Formula & Symmetry & Case & Functional & Remark & Result \\
\hline
Mg2CdSe3 & Cc & antisite cadmium on the selenium sublattice, site 4a at 0.37 0.09 0.12 & DD-RSH-CAM & - & (1+/0) thermodynamic transition level above the valence band edge 2.56 eV; (1+/0) thermodynamic transition level below the conduction band edge 1.11 eV \\
AgCuCdSiS4 & I-4 & cadmium vacancy & r2SCAN with HSE06 band edges & further charges may be stable & (0/1-) thermodynamic transition level above the valence band edge 0.10 eV; (0/1-) thermodynamic transition level below the conduction band edge 2.02 eV; (1-/2-) thermodynamic transition level above the valence band edge 0.51 eV; (1-/2-) thermodynamic transition level below the conduction band edge 1.61 eV \\
α-Al2O3 & - & substitutional germanium impurity at the aluminum site paired with a substitutional magnesium impurity at the aluminum site & PBE0 & some electrons of Ge_Al–Mg_Al(-3) may be the host's own; some electrons of Ge_Al–Mg_Al(-4) may be the host's own & (3-/4-) thermodynamic transition level above the valence band edge 8.46 eV \\
thortveitite-type Zn2V2O7 & - & oxygen vacancy, site 2c at 0 0 0.5 & HSE06 hybrid DFT & further charges may be stable; The perfect crystal gains by a distortion that a defect or a carrier set off in another calculation, so it is probably unstable at 0 K, and these numbers are for the undistorted form & (2+/1+) thermodynamic transition level above the valence band edge 3.31 eV; (2+/1+) thermodynamic transition level below the conduction band edge 0.27 eV \\
CaSnO3 & Pnma & substitutional vanadium impurity at the tin site & HSE06 hybrid DFT & - & (1+/0) thermodynamic transition level above the valence band edge 2.12 eV; (1+/0) thermodynamic transition level below the conduction band edge 2.06 eV; (0/1-) thermodynamic transition level above the valence band edge 3.22 eV; (0/1-) thermodynamic transition level below the conduction band edge 0.97 eV \\
1:2 ordered perovskite Ba3MgTa2O9 & - & antisite tantalum on the magnesium sublattice & HSE06 hybrid DFT & - & (3+/2+) thermodynamic transition level above the valence band edge 4.22 eV; (3+/2+) thermodynamic transition level below the conduction band edge 0.64 eV; (2+/1+) thermodynamic transition level above the valence band edge 4.41 eV; (2+/1+) thermodynamic transition level below the conduction band edge 0.44 eV; (1+/0) thermodynamic transition level above the valence band edge 4.45 eV; (1+/0) thermodynamic transition level below the conduction band edge 0.41 eV \\
cubic AlP & - & hydrogen at an interstitial site & HSE06 hybrid DFT & - & (1+/1-) thermodynamic transition level above the valence band edge 1.43 eV; (1+/1-) thermodynamic transition level below the conduction band edge 0.86 eV \\
La3YO6 & Ia-3 & substitutional nitrogen impurity at the oxygen site & r2SCAN with HSE06 band edges & - & (3+/2+) thermodynamic transition level above the valence band edge 0.98 eV; (3+/2+) thermodynamic transition level below the conduction band edge 3.54 eV; (2+/0) thermodynamic transition level above the valence band edge 1.50 eV; (2+/0) thermodynamic transition level below the conduction band edge 3.02 eV; (0/1-) thermodynamic transition level above the valence band edge 2.18 eV; (0/1-) thermodynamic transition level below the conduction band edge 2.34 eV \\